formula  case  theory  remark  result
surface step CCHCH2CCCH2CH2CO* + O* → CCHCHCCCH2CH2CO* + OH* on the (0001) face of ruthenium  -  r2SCAN+rVV10//rev-vdW-DF2  not checked against measurements  ΔrE for separately adsorbed species 0.50 eV
dissociation of adsorbed BH2OC(CH3)(CHC(CH3)(O)) into acac* and BH2* on Mo(321)  acac: acetylacetonate  r2SCAN+rVV10//rev-vdW-DF2  not checked against measurements  ΔrE for separately adsorbed species -0.95 eV
surface step Al(Me-amd)(CH3)2(ads) → Al(Me-amd)(CH3)(ads) + CH3(ads) on the Al/Sc termination of Al3Sc(111)  Me-amd: N,N'-dimethylacetamidinate  r2SCAN+rVV10//rev-vdW-DF2  this method puts whole depositions too far uphill  ΔrE for separately adsorbed species -0.26 eV
reaction Rh(MeCp)* + O* → Rh(cyclo[C(CH2)CHCHCHCH])* + OH* on Rh(211)  -  r2SCAN+rVV10//rev-vdW-DF2  this method puts whole depositions too far uphill; the slab's lower magnetic state isn't used  ΔrE for separately adsorbed species -0.59 eV
dissociation of adsorbed CH3CCH3 into adsorbed CH3CCH2 and H on W(110)  -  optB88-vdW//rev-vdW-DF2  not checked against measurements  ΔrE for separately adsorbed species -1.15 eV
hydroxyl-terminated hexagonal La2O3(0001) with a surface OH density of 10.0 nm⁻²  reaction OH* + MeSO3H → O3SMe* + H2O (surface group's replacement), 1.20 nm² cell  ωB97M-V//r2SCAN+rVV10  not checked against measurements  overall reaction energy at the best site found, separated reactants to separated products -1.84 eV
otherwise clean Si(001)-2×1  reaction SiCl3* → SiCl2* + Cl* (decomposition of an adsorbed fragment; the group's Cl moves to a surface Si atom that is two bonds from its site, and its Si atom bonds to a surface Si atom that is two bonds from its site) at the two atoms of one dimer (Si-SiCl3 and Si-Cl), 2.36 nm² cell  rev-vdW-DF2//r2SCAN+rVV10  not checked against measurements  reaction energy into the product at the optimal site identified -0.68 eV
methylated amorphous SiO2 with 2.8 × 10¹⁴ Si-CH3/cm² and 1.4 × 10¹⁴ OH/cm² (SiOCH model)  reaction [CH3O3S]* + Ru(EtCp)2 → EtCp* + [CH3O3S]Ru(EtCp) (Ru(EtCp)2 = bis(ethylcyclopentadienyl)ruthenium) at a full inhibitor layer of methanesulfonic acid (bound by MeSO3H + OH* → CH3SO3* + H2O; 0.7 per nm²), 1.45 nm² cell  HSE06-D3(BJ)//r2SCAN+rVV10  not checked against measurements; one patch of a glass that a learned potential made; the slab may have a lower form  ΔEr for forming the adsorbed products from the non-interacting reactants 2.11 eV; reaction energy from the separated reactants to the separated products 2.55 eV
bare TiN(100)  reaction SiMe2Cl2 → SiMe2Cl* + Cl* (SiMe2Cl2 = dichlorodimethylsilane), 1.16 nm² cell  r2SCAN+rVV10  not checked against measurements  ΔEr for forming the adsorbed products from the non-interacting reactants -1.73 eV
reaction of adsorbed SiCH3 with adsorbed H to form adsorbed CH4 and adsorbed Si on iridium (111)  -  r2SCAN+rVV10//rev-vdW-DF2  not checked against measurements  ΔrE for separately adsorbed species 1.09 eV